Simulation summary

We ran r²SCAN with HSE06 band edges on sulfur on the arsenic site in AuGeAs (space group #5) and found that its (+/0) defect level above the top of the valence band is 0.45 eV and its donor ionization energy (+/0) is 0.00 eV.

When a missing zinc atom in wurtzite-derived Zn₃WN₄ (site at 0 0.17 0, multiplicity 2, Wyckoff letter a) is calculated with HSE06 (remark: further charges may be stable), the (−/2−) defect level above the top of the valence band is 0.77 eV and the (−/2−) defect level below the bottom of the conduction band is 3.08 eV.

When silicon on the gallium site in KGaH₄ (space group #62) is calculated with HSE06, the (+/−) defect level above the top of the valence band is 4.61 eV and the (+/−) defect level below the bottom of the conduction band is 1.63 eV.

We ran HSE06 on fluorine on the selenium site in HgBeSe₂ (space group #122) and found that its (+/−) defect level above the top of the valence band is 1.35 eV and its (+/−) defect level below the bottom of the conduction band is 0.51 eV.